First-principles data

| crystal | symmetry | case | method | remark | result |
|---|---|---|---|---|---|
| SrMn4(PO4)6 | P21 | - | r²SCAN+U | - | maximum atomic magnetic moment μ_max 2.61 μ_B; spontaneous magnetization 0.00 T; energy of the lowest non-ferromagnetic order relative to the ferromagnetic state -5 meV per magnetic atom |
| Pd₅Tl₃ | #57 | - | DFT (r2SCAN) | - | E_f -0.23 eV atom⁻¹ |
| Ni2Pt7 | P-31m | (0001) surface | DFT (r2SCAN) | - | workfunction 5.27 eV |
| Bi₂Ni₉Se₂S₆ | #47 | - | DFT (r2SCAN) | - | ρ 7.30 g/cm³; energy relative to competing phases 50 meV/atom; cohesion energy 4.01 eV atom⁻¹; electronic density of states at the Fermi level N(EF) 0.31 per eV per atom |
| BaSrTaNbO₇ | #8 | - | DFT (r2SCAN) | - | compression modulus 123 GPa |
| ordered W₅ReGe₀.₅Si₀.₅ | #51 | - | DFT (r2SCAN) | - | compression modulus 305 GPa |
| ordered Na₀.₂Li₀.₈Mg₀.₈Zn₁.₂AlTe₄ | #82 | (122)-oriented surface | DFT (r2SCAN) | may be polar | γ_surf 0.41 J/m2 |
| ordered Sn₀.₂₅Ge₀.₅Si₀.₂₅ | #15 | - | DFT (r2SCAN) | - | ρ 4.90 g/cm³; cohesion energy 3.84 eV atom⁻¹ |